formula  space group  system  method  result
Al2Ni2Co  -  (10-11)-oriented film, ~9 Å thick, indexed on the ordered crystal's axes, outermost Al replaced by Cu  DFT-HSE06  DOS within ~0.2 eV of E_F 0.301 states/eV per atom; degree of spin polarisation around E_F -17.46 %; largest atomic spin magnetic moment 1.846 μB
Al2AuZr2  P4/mbm  (100)-oriented surface, slab thickness = 9.8 Å  WC  DOS within ~0.2 eV of E_F 0.696 states/eV per atom
LaTe2S  Cmcm  two-dimensional crystal, layer count 1  r²SCAN+D4  DOS within ~0.2 eV of E_F 0.157 states/eV per atom
WB  -  (100)-oriented film, approximately 10 Å thick  DFT-PBEsol  DOS within ~0.2 eV of E_F 0.443 states/eV per atom
Ta3C2  R-3c  (10-11) surface, 9.0 Å film  DFT-PBEsol  DOS within ~0.2 eV of E_F 0.544 states/eV per atom
Al3Fe3Mn2  Immm  (010)-oriented surface, slab thickness = 7.9 Å  DFT-HSE06  DOS within ~0.2 eV of E_F 0.267 states/eV per atom; degree of spin polarisation around E_F -9.74 %; largest atomic spin magnetic moment 3.475 μB
WV2TiN2  Imm2  (010)-oriented surface, slab thickness = 4.2 Å  DFT-PBEsol  DOS within ~0.2 eV of E_F 0.619 states/eV per atom
SnPdSe4  P2/m  -  r²SCAN+rVV10  DOS within ~0.2 eV of E_F 0.129 states/eV per atom
Au6RuHf2  C2/m  (001)-oriented surface, slab thickness = 18.5 Å  r²SCAN+SOC  DOS within ~0.2 eV of E_F 0.333 states/eV per atom
YB2C  Pbam  (010) surface, 6.8 Å film  DFT-r2SCAN  DOS within ~0.2 eV of E_F 0.331 states/eV per atom
Pt6Cr2B  -  (111)-oriented film, ~14 Å thick, indexed on the ordered crystal's axes, outermost Cr replaced by V  DFT-r2SCAN  DOS within ~0.2 eV of E_F 0.753 states/eV per atom; degree of spin polarisation around E_F 58.06 %; largest atomic spin magnetic moment 3.654 μB
Mg4PtCu  I422  (100) surface, 9.6 Å film  DFT-HSE06  DOS within ~0.2 eV of E_F 0.348 states/eV per atom